First-principles data

crystal & symmetry & theory & colour CIELAB (L*) & colour CIELAB (a*) & colour CIELAB (b*) & colour CIELAB (C*) \\
\hline
ZrRh6Zn5 intermetallic & Cmmm, no. 65 & r²SCAN & 76 & 0.00 & 1 & 1 \\
Ca2NiCu2 intermetallic & Immm, no. 71 & r²SCAN & 81 & 0.00 & 6 & 7 \\
Nb2MnFe3 intermetallic & P6_3/mmc, no. 194 & r²SCAN & 82 & 0.00 & 4 & 4 \\
quaternary Heusler CrFeCoAl & - & r²SCAN & 82 & -4 & 9 & 10 \\
BaNi2In intermetallic & P6_3/mmc, no. 194 & r²SCAN & 76 & 0.00 & -4 & 4 \\
Y2IrGa8 & P4/mmm & r²SCAN & 82 & 2 & -1 & 2 \\
La2Mg4RhAu intermetallic & Amm2, no. 38 & r²SCAN & 81 & 0.00 & 1 & 1 \\
Ba2Mg3Al & R-3m & r²SCAN & 81 & 0.00 & 7 & 7 \\
yttrium palladium germanide (Y2Pd3Ge5) & Ibam, no. 72 & r²SCAN & 78 & 1 & 3 & 3 \\
Y6As2TeS3 & C2/m & r²SCAN & 49 & 5 & -6 & 8 \\
NbW2Si6 & C222 & r²SCAN & 78 & -1 & 2 & 2 \\
La2RhPdP2O2 & P-4m2 & r²SCAN & 63 & -5 & 4 & 6 \\